compound & case & functional & remark & stable charge with the Fermi level at the VBM of amorphous InGaZnO4 [e] \\
\hline
O vacancy with added N near the amorphous Al$_2$O$_3$/amorphous InGaZnO$_4$ interface & depth in a-InGaZnO$_4$ = 6.4 Å, relative to interface 1 & HSE06 & one site in one model; shallow levels aren't counted; the passivant doesn't stay bonded at the defect; the defect moves or rebonds away from this site; includes a wider rearrangement of the stack; a more oxidized form may be more stable; its depth differs with its charge & 5 \\